First-principles data

1. silicon(IV) oxide (SiO<sub>2</sub>) (P6<sub>2</sub>22, hexagonal): r2SCAN (remark: doubtful: it includes the strain energy of another functional's geometry) formation energy from the elements -3.04 eV/atom; vs expt.: SiO2 (cristobalite): formation enthalpy -909.5 kJ/mol (298 K, marked uncertain)
2. Pb5S2Se3 (C2/m): MACE-MPA-0 (machine-learned potential) formation energy from the elements -0.56 eV/atom
3. cuprous tetrachloroaluminate (CuAlCl<sub>4</sub>) (Cmmm, orthorhombic): PET-MAD-S 1.6 (machine-learned potential) (remark: doubtful: it includes the strain energy of another functional's geometry) formation energy from the elements -1.29 eV/atom
4. CoCu<sub>2</sub>Al (R3m, rhombohedral): MACE-MPA-0 (machine-learned potential) formation energy from the elements -0.02 eV/atom